DFT results

With r2SCAN meta-GGA, we obtain for HfNiP in P-6m2 (under biaxial strain of +1.2% in the (0001) plane) a lattice parameter a of 3.767 angstrom, a c of 3.545 angstrom, a theoretical density of 10.22 g/cm^3, a nearest-neighbor distance averaged over all atoms of 2.385 angstrom, a shortest P–X distance (X in the first shell) of 2.175 angstrom and a longest P–neighbour distance in the first coordination sphere of 2.175 angstrom.
Calculations on Zr2P2O in C2/m (-3% biaxial strain in the (100) plane) with r2SCAN meta-GGA yield a lattice parameter a of 11.68 angstrom, a cell length b of 5.078 angstrom, a c of 6.896 angstrom, a theoretical density of 4.763 g/cm^3, a nearest-neighbor distance averaged over all atoms of 2.251 angstrom and a shortest O–X distance (X in the first shell) of 2.038 angstrom.
Calculations on AgGeInO4 in I-4 with DFT (PBEsol) yield a lattice parameter a of 5.399 angstrom, a c of 7.785 angstrom, a theoretical density of 5.259 g/cm^3 and a nearest-neighbor distance averaged over all atoms of 1.888 angstrom.
With r2SCAN meta-GGA, we obtain for AuLuS3Sr in Cmcm a lattice parameter a of 3.972 angstrom, a cell length b of 13.21 angstrom, a c of 10.19 angstrom, a theoretical density of 6.899 g/cm^3, a nearest-neighbor distance averaged over all atoms of 2.597 angstrom and a mean nearest-neighbour (NN) distance of gold for a coordination number of 4 of 2.507 angstrom.
With r2SCAN meta-GGA, we obtain for HgPd2Zr in Fmmm a lattice parameter a of 5.961 angstrom, a cell length b of 5.958 angstrom, a c of 7.875 angstrom, a theoretical density of 11.99 g/cm^3, a nearest-neighbor distance averaged over all atoms of 2.884 angstrom and a mean nearest-neighbour (NN) distance of mercury for a coordination number of 12 of 2.916 angstrom.
Calculations on GeLu2MgO6 in R3 (under biaxial strain of +2.4% in the (0001) plane) with r2SCAN meta-GGA yield a lattice parameter a of 5.457 angstrom, a c of 13.25 angstrom, a theoretical density of 7.913 g/cm^3, a nearest-neighbor distance averaged over all atoms of 1.993 angstrom, a shortest O–X distance (X in the first shell) of 1.898 angstrom and a longest O–neighbour distance in the first coordination sphere of 2.316 angstrom.
Calculations on Co4MnY in F-43m with DFT (PBEsol) yield a lattice parameter a of 6.838 angstrom, a theoretical density of 7.886 g/cm^3 and a nearest-neighbor distance averaged over all atoms of 2.544 angstrom.
With r2SCAN meta-GGA, we obtain for CuHg2InSe4 in I-4 (-0.5% biaxial strain in the (001) plane) a lattice parameter a of 5.989 angstrom, a c of 11.98 angstrom, a theoretical density of 6.918 g/cm^3, a nearest-neighbor distance averaged over all atoms of 2.502 angstrom, a shortest Hg–X distance (X in the first shell) of 2.685 angstrom and a longest Hg–neighbour distance in the first coordination sphere of 2.686 angstrom.
With r2SCAN meta-GGA, we obtain for PtPbAsO6 in P312 a lattice parameter a of 5.094 angstrom, a c of 5.042 angstrom, a theoretical density of 8.400 g/cm^3 and a nearest-neighbor distance averaged over all atoms of 1.931 angstrom.
Calculations on ordered Ba0.5Sr0.25Ca0.25 in Cmmm with r2SCAN meta-GGA yield a lattice parameter a of 5.039 angstrom, a cell length b of 6.693 angstrom, a c of 13.38 angstrom, a theoretical density of 2.960 g/cm^3 and a nearest-neighbor distance averaged over all atoms of 4.117 angstrom.
Calculations on HfZrS3Se in Pm (-1% uniaxial strain along [001]) with HSE06+D3 yield a lattice parameter a of 6.120 angstrom, a cell length b of 3.677 angstrom, a c of 6.282 angstrom, a theoretical density of 5.225 g/cm^3, a nearest-neighbor distance averaged over all atoms of 2.552 angstrom and a shortest S–X distance (X in the first shell) of 2.522 angstrom.
With HSE06 hybrid DFT, we obtain for Sr4Au4As3P in Imm2 (-0.5% biaxial strain in the (001) plane) a lattice parameter a of 6.130 angstrom, a cell length b of 12.97 angstrom, a c of 7.855 angstrom, a theoretical density of 7.414 g/cm^3, a nearest-neighbor distance averaged over all atoms of 2.686 angstrom and a shortest As–X distance (X in the first shell) of 2.493 angstrom.